Calculated properties

1. TaMnFeSn [F-43m]: r2SCAN magnetic moment 0.00 μB/atom
2. CrRh3 [P63/mmc]: r2SCAN magnetic moment 0.00 μB/atom
3. Cd<sub>3</sub>MnTe<sub>4</sub> [Pmm2]: r²SCAN+rVV10 magnetic moment 0.00 μB/atom
4. RbFePaO<sub>4</sub> [Imma]: r²SCAN+U magnetic moment 0.00 μB/atom
5. CeCBr [C2/m]: r²SCAN+rVV10 magnetic moment 0.00 μB/atom
6. GdHfF<sub>7</sub> [P2<sub>1</sub>]: r2SCAN magnetic moment 0.00 μB/atom
7. gadolinium oxycarbonate [Cmcm]: r2SCAN magnetic moment 0.00 μB/atom
8. TiPd<sub>5</sub>Si [P4/mmm]: r2SCAN magnetic moment 0.00 μB/atom
9. C<sub>16</sub>H<sub>36</sub>Cu<sub>2</sub>F<sub>12</sub>N<sub>6</sub>O<sub>4</sub>P<sub>2</sub> [P-1]: r²SCAN+rVV10 magnetic moment 0.00 μB/atom
10. La<sub>5</sub>Ni<sub>2</sub>Bi [I4/mcm]: r2SCAN magnetic moment 0.09 μB/atom
11. Mo<sub>5</sub>O<sub>12</sub>F<sub>3</sub> [P1]: r²SCAN+U magnetic moment 0.00 μB/atom
12. La<sub>3</sub>Co<sub>3</sub>Ga [Cmcm]: r2SCAN magnetic moment 0.00 μB/atom
13. RbCoPaS3 [Cmcm]: r2SCAN magnetic moment 0.17 μB/atom
14. CeNp<sub>3</sub>O<sub>8</sub> [Cmmm]: r2SCAN magnetic moment 0.75 μB/atom
15. KLiPuSe<sub>3</sub> [Cmcm]: r²SCAN+rVV10 magnetic moment 0.00 μB/atom
16. Sr<sub>2</sub>RuNbO<sub>6</sub> [I4/m]: r2SCAN magnetic moment 0.10 μB/atom
17. Fe5O3F7 [C2]: r²SCAN+U magnetic moment 0.00 μB/atom
18. Ag<sub>3</sub>Zn<sub>4</sub>F<sub>12</sub> [Im-3]: r2SCAN magnetic moment 0.05 μB/atom
19. Zr<sub>13</sub>Co<sub>2</sub> [P-1]: r2SCAN magnetic moment 0.00 μB/atom
20. TlNpF<sub>5</sub> [Immm]: r2SCAN magnetic moment 0.00 μB/atom
21. Tl3Mn2CrS6 [C2/m]: r2SCAN magnetic moment 0.92 μB/atom
22. La5Bi2Sb2 [Cmce]: r²SCAN+rVV10 magnetic moment 0.22 μB/atom
23. Co<sub>6</sub>AlGe [P4/mmm]: r2SCAN magnetic moment 1.17 μB/atom
24. FeOF3 [P-1]: r²SCAN+U+rVV10 magnetic moment 0.00 μB/atom
25. Ce2Pt2Cd [P4/mbm]: r2SCAN magnetic moment 0.00 μB/atom
26. CoFeAlS<sub>4</sub> [P4<sub>1</sub>22]: r2SCAN magnetic moment 0.00 μB/atom
27. CrMnFe [I4mm]: r2SCAN magnetic moment 1.17 μB/atom
28. ScVPd<sub>6</sub> [P4/mmm]: r2SCAN magnetic moment 0.00 μB/atom
29. Li<sub>2</sub>CeUS<sub>4</sub> [P2/m]: r2SCAN magnetic moment 0.50 μB/atom
30. Zr<sub>2</sub>VNi<sub>9</sub> [P4/mmm]: r2SCAN magnetic moment 0.11 μB/atom
31. HfTi<sub>2</sub>AlN [P4/mmm]: r2SCAN magnetic moment 0.00 μB/atom
32. Mg<sub>2</sub>Ru<sub>7</sub>O<sub>18</sub> [P-1]: r2SCAN magnetic moment 0.00 μB/atom